Within DFT-PBE, Mo2WFe3Ge2 [Pmm2] is found to have a crystal density of 10.27 g/cm^3, a mean nearest-neighbour (NN) spacing of 2.617 Å, a unit-cell parameter a of 3.386 Å, a lattice constant b of 4.064 Å, a c-axis lattice parameter of 8.090 Å and a mean nearest-neighbour (NN) distance of molybdenum for a coordination number of 12 of 2.726 Å. rhombohedral CdCoC2O6 [R-3] was studied in DFT (r2SCAN), where its crystal density equals 4.671 g/cm^3, its mean nearest-neighbour (NN) spacing equals 1.473 Å, its unit-cell parameter a equals 4.806 Å, its c-axis lattice parameter equals 15.53 Å, its mean nearest-neighbour (NN) distance of cadmium for a coordination number of 6 equals 2.311 Å and its mean nearest-neighbour (NN) distance of cobalt for a coordination number of 6 equals 2.093 Å.